{"compound": "Mg+Sn co-substituted rocksalt GaN (cation-site fractions: 25% Mg, 25% Sn)", "system": "fully relaxed, single Ga24Mg12Sn12N48 SQS", "method": "HSE06 on r2SCAN+rVV10 geometries", "remark": "not checked against measurements", "highest filled level relative to the wurtzite phase's (aligned at the anions) [eV]": -0.31, "lowest empty level relative to the wurtzite phase's (aligned at the anions) [eV]": 0.45}
{"compound": "layered hexagonal (held flat) ZnS with Ca on 16.7% of the cation sites", "system": "stress-free, one quasi-random Zn40Ca8S48 cell", "method": "HSE06 on r2SCAN+rVV10 geometries", "remark": "not checked against measurements", "highest filled level relative to the wurtzite phase's (aligned at the anions) [eV]": 0.33, "lowest empty level relative to the wurtzite phase's (aligned at the anions) [eV]": -0.50}